formula & symmetry & theory & result \\
\hline
CoNbTe$_2$ & P2$_1$/c & r2SCAN+rVV10 & absolute value of eQV_zz/h at the niobium nucleus 69.3 MHz; Nb NQR frequency ν$_{NQR}$ (highest line) 11.5 MHz \\
Cs$_2$AgNpI$_6$ & P$\bar{3}$m1 & r2SCAN+U & mean energy of the filled neptunium 5f states measured from the valence band edge -0.47 eV; 5p orbital population per I atom (occupied states) 5.4; mean energy of the filled iodine 5p states measured from the valence band edge -1.80 eV \\